* wurtzite Al₀.₆₇Sc₀.₃₃N co-doped with Mg (4.17% of cation sites) and Hf (4.17% of cation sites), stress-free, one quasi-random Al28Sc16Hf2Mg2N48 cell: HSE06 on r2SCAN+rVV10 geometries (remark: this method missed its lab check) calculated band gap (counting any defect levels) 4.25 eV
* CaTiO₃ (perovskite, 8 f.u.) with 1 La-for-Ca and 1 Li-for-Ca substitutions, lowest arrangement found, stress-free, space group Pm: DD-PBE0 on r2SCAN+rVV10 geometries (remark: not checked against measurements) calculated band gap 4.02 eV
* charge-compensated La/Y co-doped polar orthorhombic HfO₂ (Pca2_1) with La on 3.12% and Y on 3.12% of cation sites and vacancies on 1.56% of O sites, stress-free, one quasi-random Hf30LaYO63 cell, uniform polarization reversal with oxygen crossing the cation planes, through Pbcm: HSE06 on r2SCAN+rVV10 geometries calculated band gap (at the transition state) 4.96 eV
* wurtzite GaN with 2.08% of the anions replaced by As, stress-free, Ga48N47As cell: HSE06 on r2SCAN+rVV10 geometries (remark: this method missed its lab check) calculated band gap (counting any defect levels) 2.66 eV
* Hf₀.₅Zr₀.₅O₂ in space group Pca2₁ (No. 29), clamped to the polar phase's (011) plane at 0% biaxial strain, in its own lowest orientation, one quasi-random Hf16Zr16O64 cell: HSE06 on r2SCAN+rVV10 geometries (remark: not checked against measurements) calculated band gap 5.72 eV
* B1-phase GaN with Cr occupying 8.33% of cation sites, stress-free, one quasi-random Ga44Cr4N48 cell: HSE06 on r2SCAN+rVV10 geometries (remark: this method missed its lab check; an electronic state is unsure) calculated band gap (counting any defect levels) 2.15 eV
* polar Pca2₁ Hf₀.₇₅Zr₀.₂₅O₂ containing Gd on 6.25% of cation sites together with compensating O-site vacancies on 1.56% of O sites, stress-free, one quasi-random Hf23Zr7Gd2O63 cell, uniform polarization reversal through the tetragonal structure: HSE06 on r2SCAN+rVV10 geometries (remark: the tetragonal structure is distorted; 4f levels left out) calculated band gap (at the transition state) 5.48 eV
* wurtzite Al0.67Sc0.33N with Ca on 8.33% of the cation sites and Si on 8.33% of the cation sites, stress-free, one quasi-random Al24Sc16Si4Ca4N48 cell, lowest unconstrained path found for polarization reversal in 48 formula units: HSE06 on r2SCAN+rVV10 geometries calculated band gap (at the transition state) 3.55 eV
* tetragonal P42/nmc ZrO₂ with Mg and W substituting 6.25% and 6.25% of the cations, respectively, stress-free, one quasi-random Zr28Mg2W2O64 cell: HSE06 on r2SCAN+rVV10 geometries (remark: not checked against measurements; the tetragonal cell is distorted, and is tetragonal only on average) calculated band gap (counting any defect levels) 4.38 eV
* HfO₂:Ce (Pca2₁, Ce on 12.5% of cation sites), (001) film at -2% biaxial strain, one quasi-random Hf28Ce4O64 cell, uniform polarization reversal through the tetragonal structure: HSE06 on r2SCAN+rVV10 geometries calculated band gap (at the transition state) 4.14 eV
* antipolar orthorhombic (Pbca) HfO₂ doped with 6.25 cat.% Gd, charge-compensated by oxygen vacancies on 1.56% of the O sites, clamped to the polar phase's (111) plane at +2% biaxial strain, in its own lowest orientation, one quasi-random Hf30Gd2O63 cell: r2SCAN+rVV10 (remark: not checked against measurements; 4f levels left out) calculated band gap (counting any defect levels) 4.53 eV
* layered hexagonal phase of AlN containing magnesium at 12.5% and tungsten at 4.17% of the cation sites, constrained to stay flat, stress-free, one quasi-random Al40Mg6W2N48 cell: HSE06 on r2SCAN+rVV10 geometries (remark: this method missed its lab check) calculated band gap (counting any defect levels) 1.89 eV
* wurtzite GaN co-doped with Sr (16.7% of cation sites) and Ge (16.7% of cation sites), stress-free, one quasi-random Ga32Sr8Ge8N48 cell: HSE06 on r2SCAN+rVV10 geometries (remark: this method missed its lab check) calculated band gap (counting any defect levels) 1.81 eV
* polar o-phase Hf₀.₅Zr₀.₅O₂ (Pca21, No. 29) with S at an anion-site fraction of 1.56%, stress-free, one quasi-random Hf16Zr16O63S cell: HSE06 (remark: not checked against measurements) calculated band gap (counting any defect levels) 4.71 eV
* zb-GaN:Sr,Si with Sr on 8.33% and Si on 8.33% of cation sites, stress-free, one quasi-random Ga40Sr4Si4N48 cell: LDA (remark: the same calculation in HSE06 missed its lab check) calculated band gap (counting any defect levels) 1.30 eV
* rock salt AlN with P on 2.08% of the anion sites, stress-free, Al48PN47 cell: PBEsol (remark: the same calculation in HSE06 missed its lab check) calculated band gap (counting any defect levels) 3.69 eV
* layered hexagonal phase of AlN containing magnesium at 16.7% and zirconium at 16.7% of the cation sites, constrained to stay flat, clamped to the wurtzite phase's (0001) plane at -1% biaxial strain, one quasi-random Al32Mg8Zr8N48 cell: HSE06 on r2SCAN+rVV10 geometries (remark: this method missed its lab check) calculated band gap (counting any defect levels) 1.70 eV
* wurtzite AlN:Mg,Zr (12.5 cation% Mg, 12.5 cation% Zr, substituted only in every second basal plane), stress-free, Al36Mg6Zr6N48 cell, uniform polarization reversal through the layered hexagonal structure: HSE06 on r2SCAN+rVV10 geometries calculated band gap (at the transition state) 2.44 eV
* perovskite (BaZrO₃)_8 cell with Zr occupying 1 of the Ba positions and 1 more left vacant, lowest arrangement found, stress-free, space group Pmm2: HSE06 on r2SCAN+rVV10 geometries (remark: not checked against measurements) calculated band gap 4.91 eV
* zb-GaN:Zn,W with Zn on 25% and W on 8.33% of cation sites, stress-free, one quasi-random Ga32Zn12W4N48 cell: r2SCAN+rVV10 (remark: the same calculation in HSE06 missed its lab check) calculated band gap (counting any defect levels) 1.04 eV
* a bilayer of SnSSe (S-Sn-Se from the bottom) on SnSe2 in AbC AcB stacking, sites lettered from the bottom, anions in capitals, strained to a common lattice: HSE06 on r2SCAN+rVV10 geometries (remark: not checked against measurements) calculated band gap 1.19 eV
* Y,P co-doped antipolar orthorhombic Pbca HfO₂ with 3.12% Y and 3.12% P on the cation sites, stress-free, one quasi-random Hf30YPO64 cell: HSE06 on r2SCAN+rVV10 geometries (remark: not checked against measurements) calculated band gap (counting any defect levels) 5.72 eV
* polar Pca2₁ HfO₂ containing Ca on 6.25% of cation sites together with compensating O-site vacancies on 3.12% of O sites, (111) film at -2% biaxial strain, one quasi-random Hf30Ca2O62 cell, uniform polarization reversal with the polar and spacer layers swapping roles: HSE06 on r2SCAN+rVV10 geometries calculated band gap (at the transition state) 5.30 eV
* polar Pca2₁ HfO₂ containing Sc on 6.25% of cation sites together with compensating O-site vacancies on 1.56% of O sites, (111) film at -2% biaxial strain, one quasi-random Hf30Sc2O63 cell, uniform polarization reversal through the tetragonal structure: HSE06 on r2SCAN+rVV10 geometries (remark: the tetragonal structure is no minimum here, so the path may pass by others) calculated band gap (at the transition state) 5.54 eV
* Sr₄Ti₃O₁₀:La,Na (RP structure, 1 La_Sr and 1 Na_Sr per 2 f.u.), lowest arrangement found, stress-free, space group P1: DD-PBE0 on r2SCAN+rVV10 geometries (remark: not checked against measurements; the Ruddlesden-Popper cell can't hold tilts that may lower it) calculated band gap 3.61 eV
* layered hexagonal (held flat) Al0.75Sc0.25N with Zr on 6.25% of the cation sites and compensating vacancies on 2.08% of the cation sites, clamped to the wurtzite phase's (0001) plane at +3% biaxial strain, one quasi-random Al32Sc12Zr3N48 cell: r2SCAN+rVV10 (remark: the same calculation in HSE06 missed its lab check) calculated band gap (counting any defect levels) 1.95 eV
* monoclinic (P21/c) Hf0.5Zr0.5O2 with Sc on 9.38% of the cation sites and P on 9.38% of the cation sites, stress-free, one quasi-random Hf13Zr13Sc3P3O64 cell: HSE06 on r2SCAN+rVV10 geometries (remark: not checked against measurements) calculated band gap (counting any defect levels) 5.14 eV
* NaCl-type Al₀.₆₇Sc₀.₃₃N with silicon substituting for 2.08% of the cations and carbon for 2.08% of the anions, stress-free, one quasi-random Al31Sc16SiCN47 cell: PBEsol (remark: the same calculation in HSE06 missed its lab check) calculated band gap (counting any defect levels) 1.18 eV
* wurtzite GaN co-doped with Ca (8.33% of cation sites) and Zr (8.33% of cation sites), (0001) film at 0% biaxial strain, one quasi-random Ga40Ca4Zr4N48 cell, lowest unconstrained path found for polarization reversal in 48 formula units: HSE06 on r2SCAN+rVV10 geometries calculated band gap (at the transition state) 2.86 eV
* ZrO₂:(Y,V) in the polar Pca2₁ phase, on 9.38% and 9.38% of cation sites respectively, stress-free, one quasi-random Zr26Y3V3O64 cell, uniform polarization reversal through the tetragonal structure: HSE06 on r2SCAN+rVV10 geometries (remark: the polar phase is strongly distorted) calculated band gap (at the transition state) 3.70 eV
* tetragonal (P42/nmc) Hf0.5Zr0.5O2 with Y on 12.5% of the cation sites and F on 6.25% of the anion sites, stress-free, one quasi-random Hf14Zr14Y4O60F4 cell: r2SCAN (remark: not checked against measurements) calculated band gap (counting any defect levels) 4.72 eV
* bilayer of GaSe-type GaInSe2 (Se-Ga-In-Se from the bottom) on ZrSe2 in AbC BccB stacking, sites lettered from the bottom, anions in capitals, strained to a common lattice: r2SCAN+rVV10 (remark: not checked against measurements) calculated band gap 0.84 eV